Calculated properties

Compound, Space group, Case, Functional, Remark, Result
Au2 Ni7, "P-31m, No. 162", "neutral missing Ni atom (next to 6 Au and 6 Ni), calculated in a cell of 27 atoms", r2SCAN meta-GGA, -, density of states within about 0.4 eV of the Fermi level 1.079 states/eV per atom; spin polarisation near the Fermi level -69.98 %; largest spin moment on one atom 0.876 μB
Ba3Sr2Sb3, P63/mcm, "Ca substituting for Sr, 1 in 12", r2SCAN meta-GGA, -, density of states within about 0.4 eV of the Fermi level 0.378 states/eV per atom
Al1 Pd1 Ti1 Zn1, "F-43m, No. 216", -, HSE06 hybrid DFT, -, density of states within about 0.4 eV of the Fermi level 0.362 states/eV per atom
Si7 Sn1, "P21/m, No. 11", "neutral interstitial F atom, calculated in a cell of 32 atoms", HSE06 hybrid DFT, -, density of states within about 0.4 eV of the Fermi level 0.045 states/eV per atom
C6 Cs2 Fe1 Mn1 N6, "I4/mmm, No. 139", -, DFT-LDA, -, density of states within about 0.4 eV of the Fermi level 0.275 states/eV per atom; spin polarisation near the Fermi level -84.05 %; largest spin moment on one atom 0.845 μB
Cu3AsS4, P-43m, "Te substituting for S, 1 in 16", DFT-LDA, -, density of states within about 0.4 eV of the Fermi level 0.393 states/eV per atom
Au1 Co3 Sb12, "R-3, No. 148", "neutral Co-on-Sb antisite (next to 1 Au, 1 Co and 2 Sb), calculated in a cell of 32 atoms", r2SCAN+rVV10, -, density of states within about 0.4 eV of the Fermi level 0.305 states/eV per atom; spin polarisation near the Fermi level 8.69 %; net spin moment of the cell 3.149 μB; largest spin moment on one atom 2.120 μB
L12 TiCo3, Pm-3m, -, OFR2, -, density of states within about 0.4 eV of the Fermi level 1.046 states/eV per atom; spin polarisation near the Fermi level -54.92 %; largest spin moment on one atom 1.064 μB
Ge1 In4 Se8 Sn1, "R3m, No. 160", "neutral missing Se atom (next to 3 In and 1 Sn), calculated in a cell of 28 atoms", GGA-PBEsol, -, density of states within about 0.4 eV of the Fermi level 0.158 states/eV per atom
As3 In5 N2, "Imm2, No. 44", "Sn-on-As substitution (site 1 of 2), on 1 of 9 sublattice sites", r2SCAN meta-GGA, -, density of states within about 0.4 eV of the Fermi level 0.095 states/eV per atom
Fe3 Se4, "R-3, No. 148", "P-on-Se substitution (4-fold site), on 1 of 16 sublattice sites", GGA-PBEsol, "doubtful: the average over energy may be far from the value at the Fermi level itself, and can even change the other way", density of states within about 0.4 eV of the Fermi level 0.715 states/eV per atom; spin polarisation near the Fermi level 11.17 %
Nb1 Si1, "P213, No. 198", "neutral missing Nb atom, calculated in a cell of 32 atoms", DFT-LDA, -, density of states within about 0.4 eV of the Fermi level 0.583 states/eV per atom